Simulation summary

| Crystal | Symmetry | System | Theory | Remark | Conduction-band effective mass [m0] |
|---|---|---|---|---|---|
| NbSeSH | R3m | -3% uniaxial strain along [11-20] | HSE06+D3 | doubtful | 0.62 |
| tetragonal CO₂ (carbon dioxide) | P4₂/mnm | at 0.5 GPa | HSE06+D3 | - | 0.71 |
| 2H-tungsten(IV) selenide | P6₃/mmc | +1.12% shear, axes [11-20] and [1-100] | r2SCAN+rVV10 | doubtful | 0.50 |
| MgBeSi2As4 | I-4 | - | LAK | - | 0.38 |
| orthorhombic ordered Cd₀.₂₅Hg₀.₂₅Zn₀.₅S | Aem2 | - | PBEsol | - | 0.11 |
| orthorhombic HfO₂ (hafnium(IV) oxide) | Pbcn | uniaxial [001] strain of +0.75% | r²SCAN | - | 0.99 |
| orthorhombic HgV₂O₆ (mercury(II) metavanadate) | Amm2 | - | PBEsol | - | 1.06 |
| tetragonal ordered Ba₀.₂₅Sr₀.₇₅S | P4/mmm | - | PBEsol | doubtful | 0.42 |
| β-gallium sesquiselenide | - | - | r²SCAN | - | 0.18 |
| monoclinic ordered Ge₃Sn₀.₅Si₁.₅C₃ | Pm | +2% (001) biaxial strain, out-of-plane dimension fixed | PBEsol | doubtful: the gap is so narrow that the bands may be inverted | 0.55 |
| monoclinic BaYLiS₃ | P2₁/m | - | TASK | - | 0.49 |
| SrSnS2 | Pmc21 | - | AM05 | doubtful: the gap is so narrow that the bands may be inverted | 0.11 |
| rhombohedral ZnHfO₃ | R-3c | - | PBEsol | - | 0.38 |
| monoclinic C₃H₉ClSi | P2₁/m | at 2 GPa | HSE06+D3 | doubtful | 0.58 |
| rhombohedral Ga₂Al₅Sb₇ | R3m | +2% (0001) biaxial strain, out-of-plane dimension fixed | PBEsol | doubtful: the gap is so narrow that the bands may be inverted | 0.05 |
| B6NP5 | Pmm2 | +3% biaxial strain in the (001) plane, other dimensions held | LDA | - | 0.44 |
| triclinic C₁₈H₁₆N₂O₄ | P-1 | -2% isotropic strain within the (100) plane | rVV10 | doubtful | 1.94 |
| orthorhombic ordered Cs₀.₅Na₀.₅TaO₃ | Amm2 | - | LDA | - | 0.46 |
| monoclinic Ga₂Y₃N₅ | C2/m | - | r²SCAN | - | 0.42 |
| Li2Ga2SiS6 | Cc | - | PBEsol | - | 0.43 |
| C8H4N2S2 | P21/c | - | HSE06+D3(BJ) | doubtful | 5.81 |
| monoclinic Cu₂SiSe₃ | Cc | - | r²SCAN | - | 0.12 |
| Cd4S2SeTe | P-4m2 | - | PBEsol | - | 0.07 |
| YGaCl6 | Fm-3m | - | PBEsol | - | 0.45 |